r²SCAN+rVV10 predicts that the (-331) surface plane of Ge5Sn (space group P-1, triclinic) has a surface energy of 1.22 J/m2.

r²SCAN+rVV10 predicts that the (0001) surface plane of BiGe16Te15 (space group R-3m, rhombohedral) has a surface energy of 0.16 J/m2.

r²SCAN predicts that the (111) surface plane of AsPtSc (space group F-43m, cubic) has a surface energy of 1.58 J/m2.

GGA-PBEsol gives the (001) surface of Ta3Ag (space group C2/m) a surface energy of 1.19 J/m2.

r²SCAN+rVV10 predicts that the (113) surface plane of Cl2InTl (space group Amm2, orthorhombic) has a surface energy of 0.26 J/m2.

r²SCAN gives the (001) surface plane of AlMnSi (space group P4/nmm, tetragonal) a surface energy of 1.67 J/m2.

r²SCAN gives the (11-20) surface of Tb(SH)3 (space group P63/m) a surface energy of 0.14 J/m2.

r²SCAN predicts that the (111) surface plane of ordered In0.625Ga0.375N (space group P-4, tetragonal) (remark: may be polar) has a surface energy of 2.08 J/m2.

r²SCAN gives the (100) surface plane of HfN3Ti2 (space group Cmcm, orthorhombic) a surface energy of 1.55 J/m2.

r²SCAN gives the (10-13) surface plane of B4Hf3N (space group P6_3/mmc, hexagonal) a surface energy of 2.99 J/m2.

r²SCAN predicts that the (110) surface of Ca3IrN (space group Cmcm) has a surface energy of 0.70 J/m2.

r²SCAN gives the (10-10) surface plane of IrRe (space group P-6m2, hexagonal) a surface energy of 3.32 J/m2.